Calculated properties

At the r²SCAN level, an O atom (bonded to 3 Ga; to 4 Ga without the defect; 2.64 Å from the defect) at an O vacancy holding two H (charge +2; as one H on metal and a hydroxyl; the missing O was bonded to 3 Ga; nearest metals Ga at 1.6 Å, Ga at 2.6 Å, Ga at 3.0 Å, Ga at 3.3 Å and Ga at 3.3 Å) in amorphous ternary oxide containing gallium and zinc in a mole ratio of 5 to 1 (remark: such values missed their lab check; a learned potential made the glass) shows an oxygen-17 quadrupolar coupling C_Q of 3.78 MHz and an EFG asymmetry parameter η of 0.35. According to HSE06 on r²SCAN geometries, an O atom (bonded to 1 In, 1 Ga and 2 Zn; 2.80 Å from the defect) at interstitial H (charge +1; as a hydroxyl; nearest metals Ga at 2.4 Å, Zn at 2.4 Å, Zn at 2.6 Å, In at 2.6 Å and In at 2.7 Å) in amorphous In-Ga-Zn oxide (In:Ga:Zn = 3:2:1) (remark: such values missed their lab check; a learned potential made the glass) has an oxygen-17 quadrupolar coupling C_Q of -2.15 MHz. According to HSE06 on r²SCAN geometries, an O atom (neighbours Zn at 1.98 Å (which has 4 O), Zn at 1.98 Å (3 O), Zn at 2.08 Å (6 O), In at 2.23 Å (6 O); 2.5 Å from the defect) at an O vacancy holding one H (charge -1; as H on metal; the missing O was bonded to 1 In and 3 Zn; nearest metals Zn at 2.2 Å, Zn at 2.2 Å, Zn at 2.2 Å, In at 2.3 Å and Zn at 2.7 Å) in amorphous ternary oxide containing indium and zinc in a mole ratio of 1 to 1 (remark: such values missed their lab check; a learned potential made the glass; it may ionize in a larger cell; metals trap two of the electrons, and in HSE06 such forms are almost never as stable as charge +1) has an oxygen-17 quadrupolar coupling C_Q of 2.94 MHz and an EFG asymmetry parameter η of 0.80. At the r²SCAN level, an O atom (bonded to 3 Ga; 1.77 Å from the defect) at an O vacancy (charge +2; the missing O was bonded to 3 Ga; nearest metals Ga at 2.4 Å, Ga at 2.8 Å, Ga at 2.9 Å, Ga at 3.2 Å and Ga at 3.3 Å) in non-crystalline In–Ga–Zn oxide with [In]:[Ga]:[Zn] = 1:4:1 (remark: such values missed their lab check; a learned potential made the glass; includes a lasting rearrangement of the glass) shows an oxygen-17 quadrupolar coupling C_Q of 4.16 MHz and an EFG asymmetry parameter η of 0.65. At the LAK on r²SCAN geometries level, an O atom (bonded to 1 In, 1 Ga and 1 Zn; 2.82 Å from the defect) at an O vacancy holding one H (charge +1; as H on metal; the missing O was bonded to 4 Zn; nearest metals Zn at 1.9 Å, Zn at 1.9 Å, Zn at 1.9 Å, Zn at 2.2 Å and Ga at 3.4 Å) in non-crystalline In–Ga–Zn oxide with [In]:[Ga]:[Zn] = 5:1:6 (remark: such values missed their lab check; a learned potential made the glass) shows an oxygen-17 quadrupolar coupling C_Q of 4.41 MHz. At the LAK on r²SCAN geometries level, an O atom (neighbours Ga at 1.86 Å (which has 4 O), In at 2.19 Å (5 O), In at 2.21 Å (6 O), In at 2.45 Å (6 O); 2.72 Å from the defect) at interstitial H (charge -1; as H on metal; nearest metals In at 1.8 Å, In at 2.1 Å, In at 3.1 Å, Ga at 3.3 Å and Ga at 3.3 Å) in amorphous ternary oxide containing indium and gallium in a mole ratio of 1 to 1 (remark: such values missed their lab check; a learned potential made the glass; usually not the lowest form at this charge; includes a lasting rearrangement of the glass) shows an oxygen-17 quadrupolar coupling C_Q of -3.68 MHz and an EFG asymmetry parameter η of 0.47. At the LAK on r²SCAN geometries level, an O atom (bonded to 3 Ga; 2.23 Å from the defect) at interstitial H (charge -1; as H on metal; nearest metals Ga at 1.5 Å, Ga at 2.6 Å, Ga at 2.6 Å, Ga at 2.7 Å and Ga at 3.4 Å) in amorphous Ga2O3 (remark: such values missed their lab check; a learned potential made the glass; usually not the lowest form at this charge) shows an oxygen-17 quadrupolar coupling C_Q of 4.74 MHz. According to r²SCAN, an O atom (bonded to 3 In and 1 Zn at 2.02 to 2.63 Å) in amorphous In-Zn oxide (In:Zn = 5:1) (defect-free, quenched sample 5) (remark: such values missed their lab check; a learned potential made the glass) has an oxygen-17 quadrupolar coupling C_Q of 3.15 MHz and an EFG asymmetry parameter η of 0.64. At the r²SCAN level, an O atom (bonded to 1 Ga and 2 Zn; 2.92 Å from the defect) at interstitial H (charge -1; as H on metal; nearest metals Zn at 1.7 Å, Ga at 1.8 Å, Ga at 2.7 Å, Zn at 2.8 Å and Zn at 3.0 Å) in amorphous Ga-Zn oxide (Ga:Zn = 1:2) (remark: such values missed their lab check; a learned potential made the glass; usually not the lowest form at this charge; includes a lasting rearrangement of the glass) shows an oxygen-17 quadrupolar coupling C_Q of 4.09 MHz and an EFG asymmetry parameter η of 0.57. According to r²SCAN, an O atom (bonded to 4 In; 3.29 Å from the defect) at an O vacancy with one H 3.6 Å away (charge -1; as H on metal; the missing O was bonded to 3 In and 1 Zn; the metals nearest to the vacant site are In at 1.7 Å, In at 2.0 Å, In at 2.3 Å, In at 3.5 Å and In at 3.9 Å) in amorphous In-Ga-Zn oxide (In:Ga:Zn = 10:1:1) (remark: such values missed their lab check; a learned potential made the glass; it may ionize in a larger cell; metals trap two of the electrons, and in HSE06 such forms are almost never as stable as charge +1) has an oxygen-17 quadrupolar coupling C_Q of -2.48 MHz and an EFG asymmetry parameter η of 0.59. At the HSE06 on r²SCAN geometries level, an O atom (bonded to 3 In and 1 Zn at 2.01 to 2.26 Å) in non-crystalline In–Ga–Zn oxide with [In]:[Ga]:[Zn] = 2:3:1 (pristine, quenched model 3) (remark: such values missed their lab check; a learned potential made the glass) shows an oxygen-17 quadrupolar coupling C_Q of -1.93 MHz. According to r²SCAN, an O atom (neighbours In at 2.03 Å (which has 4 O), Zn at 2.05 Å (3 O), In at 2.13 Å (5 O), In at 2.29 Å (6 O); 2.96 Å from the defect) at an O vacancy with one H 2.2 Å away (charge -1; as H on metal; the missing O was bonded to 1 In and 3 Zn; the metals nearest to the vacant site are Zn at 1.5 Å, In at 1.9 Å, Zn at 2.4 Å, Zn at 2.5 Å and Zn at 3.7 Å) in amorphous In-Ga-Zn oxide (In:Ga:Zn = 2:1:2) (remark: such values missed their lab check; a learned potential made the glass; metals trap two of the electrons, and in HSE06 such forms are almost never as stable as charge +1) has an oxygen-17 quadrupolar coupling C_Q of -2.42 MHz and an EFG asymmetry parameter η of 0.77. According to LAK on r²SCAN geometries, an O atom (bonded to 4 In; 2.73 Å from the defect) at an O vacancy holding one H (charge -1; as H on metal; the missing O was bonded to 2 In and 2 Zn; nearest metals Zn at 1.9 Å, In at 2.1 Å, Zn at 2.4 Å, In at 2.5 Å and Zn at 2.9 Å) in amorphous In-Zn oxide (In:Zn = 1:2) (remark: such values missed their lab check; a learned potential made the glass; it may ionize in a larger cell; metals trap two of the electrons, and in HSE06 such forms are almost never as stable as charge +1; includes a lasting rearrangement of the glass) has an oxygen-17 quadrupolar coupling C_Q of 0.92 MHz. At the HSE06 on r²SCAN geometries level, an O atom (bonded to 2 Ga and 1 Zn; 3.60 Å from the defect) at an O vacancy holding one H (charge +1; as H on metal; the missing O was bonded to 2 Ga and 1 Zn; nearest metals Ga at 1.6 Å, Ga at 2.0 Å, Zn at 2.5 Å, Zn at 3.1 Å and Zn at 3.3 Å) in amorphous ternary oxide containing gallium and zinc in a mole ratio of 1 to 1 (remark: such values missed their lab check; a learned potential made the glass) shows an oxygen-17 quadrupolar coupling C_Q of 4.96 MHz. According to LAK on r²SCAN geometries, an O atom (bonded to 1 Ga and 2 Zn; 1.80 Å from the defect) at interstitial H (charge -1; as a hydroxyl; nearest metals Zn at 2.5 Å, Zn at 2.6 Å, Ga at 2.7 Å, In at 2.9 Å and Zn at 3.0 Å) in non-crystalline In–Ga–Zn oxide with [In]:[Ga]:[Zn] = 1:1:2 (remark: such values missed their lab check; a learned potential made the glass; metals trap two of the electrons, and in HSE06 such forms are almost never as stable as charge +1; includes a lasting rearrangement of the glass) has an oxygen-17 quadrupolar coupling C_Q of -3.72 MHz. According to HSE06 on r²SCAN geometries, an O atom (bonded to 1 In, 1 Ga and 2 Zn; 3.69 Å from the defect) at an O vacancy holding two H (charge +2; as one H on metal and a hydroxyl; the missing O was bonded to 4 In; nearest metals In at 2.2 Å, In at 2.2 Å, In at 2.5 Å, Zn at 3.0 Å and In at 3.1 Å) in non-crystalline In–Ga–Zn oxide with [In]:[Ga]:[Zn] = 2:1:3 (remark: such values missed their lab check; a learned potential made the glass; includes a lasting rearrangement of the glass) has an oxygen-17 quadrupolar coupling C_Q of 1.43 MHz. At the r²SCAN level, an O atom (bonded to 3 In and 1 Zn; 2.55 Å from the defect) at an O vacancy holding one H (charge +1; as H on metal; the missing O was bonded to 2 In and 2 Zn; nearest metals Zn at 1.9 Å, Zn at 1.9 Å, In at 2.1 Å, In at 2.5 Å and Zn at 3.7 Å) in non-crystalline In–Ga–Zn oxide with [In]:[Ga]:[Zn] = 3:1:1 (remark: such values missed their lab check; a learned potential made the glass) shows an oxygen-17 quadrupolar coupling C_Q of 1.80 MHz and an EFG asymmetry parameter η of 0.50. At the HSE06 on r²SCAN geometries level, an O atom (bonded to 2 In and 1 Zn; 2.78 Å from the defect) at an O vacancy (charge +2; the missing O was bonded to 2 Ga and 2 Zn; nearest metals Ga at 2.1 Å, Zn at 2.2 Å, Zn at 2.5 Å, Ga at 2.6 Å and Ga at 3.4 Å) in non-crystalline In–Ga–Zn oxide with [In]:[Ga]:[Zn] = 1:2:1 (remark: such values missed their lab check; a learned potential made the glass) shows an oxygen-17 quadrupolar coupling C_Q of 5.41 MHz. According to HSE06 on r²SCAN geometries, an O atom (bonded to 4 Zn; 2.59 Å from the defect) at interstitial H (charge -1; as H on metal; nearest metals Zn at 1.7 Å, Zn at 1.8 Å, Zn at 2.2 Å, Zn at 2.7 Å and Zn at 2.7 Å) in amorphous ternary oxide containing indium and zinc in a mole ratio of 1 to 5 (remark: such values missed their lab check; a learned potential made the glass; usually not the lowest form at this charge) has an oxygen-17 quadrupolar coupling C_Q of 2.14 MHz. At the HSE06 on r²SCAN geometries level, an O atom (bonded to 4 In; 3.95 Å from the defect) at interstitial H (charge +1; as a hydroxyl; nearest metals Ga at 2.3 Å, In at 2.6 Å, In at 2.8 Å, Ga at 3.1 Å and In at 3.2 Å) in amorphous In-Ga-Zn oxide (In:Ga:Zn = 2:1:1) (remark: such values missed their lab check; a learned potential made the glass; includes a lasting rearrangement of the glass) shows an oxygen-17 quadrupolar coupling C_Q of -1.46 MHz. At the HSE06 on r²SCAN geometries level, an O atom (bonded to 2 In and 2 Ga; 2.91 Å from the defect) at an O vacancy (charge 0; the missing O was bonded to 3 Ga; nearest metals Ga at 1.5 Å, Ga at 1.5 Å, Ga at 2.4 Å, Ga at 3.0 Å and Ga at 3.0 Å) in amorphous ternary oxide containing indium and gallium in a mole ratio of 1 to 2 (remark: such values missed their lab check; a learned potential made the glass) shows an oxygen-17 quadrupolar coupling C_Q of 3.59 MHz. According to r²SCAN, an O atom (bonded to 1 In and 3 Zn; 3.41 Å from the defect) at interstitial H (charge -1; as H on metal; nearest metals Zn at 1.6 Å, Zn at 1.7 Å, In at 3.0 Å, Zn at 3.0 Å and In at 3.1 Å) in amorphous In-Zn oxide (In:Zn = 1:3) (remark: such values missed their lab check; a learned potential made the glass; the structure isn't a minimum in HSE06; usually not the lowest form at this charge) has an oxygen-17 quadrupolar coupling C_Q of 2.05 MHz and an EFG asymmetry parameter η of 0.78. At the r²SCAN level, an O atom (bonded to 3 In; 3.33 Å from the defect) at interstitial H (charge +1; as a hydroxyl; nearest metals Ga at 2.5 Å, In at 2.6 Å, In at 2.9 Å, In at 3.0 Å and In at 3.1 Å) in amorphous ternary oxide containing indium and gallium in a mole ratio of 3 to 1 (remark: such values missed their lab check; a learned potential made the glass) shows an oxygen-17 quadrupolar coupling C_Q of 3.47 MHz and an EFG asymmetry parameter η of 0.72. According to HSE06 on r²SCAN geometries, an O atom (neighbours In at 2.10 Å (which has 5 O), In at 2.15 Å (6 O), In at 2.23 Å (6 O); 1.64 Å from the defect) at an O vacancy holding one H (charge +1; as H on metal; the missing O was bonded to 4 In; nearest metals In at 2.3 Å, In at 2.4 Å, In at 2.5 Å, In at 2.5 Å and In at 3.0 Å) in amorphous-phase In2O3 (remark: such values missed their lab check; a learned potential made the glass) has an oxygen-17 quadrupolar coupling C_Q of 3.98 MHz and an EFG asymmetry parameter η of 0.30.